Simulation summary

At the r²SCAN+rVV10 level, the band of the C-H stretch of CH bonded to three Si (one mode per cell) at the reacting site after the step PH3(g) → PH2* + H* (at the two atoms of one dimer (bare Si and bare C)) on pristine Si(001)(2×1) (computational cell 2.4 nm² in area) (remark: the product may have lower forms) shows a mean length of the stretching bonds of 1.100 Å and a Cartesian force constant between the bond's two atoms (along the bond) of 29.7 eV/Å².